DFT results

* delafossite PdCoO₂, +3.6% shear, axes [11̄00] and [0001]: r²SCAN ⟨dNN⟩ 1.920 Å, shortest Co nearest-neighbour distance 1.894 Å, maximum first-shell bond length around cobalt 1.903 Å
* ZnSnSeTe (I4̄m2, no. 119): MACE-MPA-0 (machine-learned potential) (remark: without LO-TO splitting) ω_max(Γ) 146 1/cm
* Fr₃RbCu₄ (Pmmm, no. 47): HSE06 formation energy per atom 0.5 eV atom⁻¹
* K2SeCl2Br4 (I4/m): r2SCAN0 mean atomic volume 30 Å^3/atom